Calculated properties

Task: estimate the transition-state theory on optB88-vdW//r2SCAN+rVV10 (no better than guessing on published processes) result for the initial uptake of tetrakis(dimethylamido)hafnium after the inhibitor trimethoxy(propyl)silane (100 Pa; a full layer wherever it stays) on adsorbate-free W(110) against model SiOCH (methylated a-SiO$_2$, 2.8 Si-bound CH$_3$ and 1.4 OH per square nanometre) (10 Pa precursor partial pressure) (remark: r2SCAN+rVV10 missed its lab check on sticking probabilities; first steps on ideal surfaces, not a film's selectivity; one patch of a glass that a learned potential made; the slab may have a lower form; this approach missed its lab check on selectivity).
Answer: log10 of the W(110)/SiOCH uptake rate ratio at 150 °C -14.8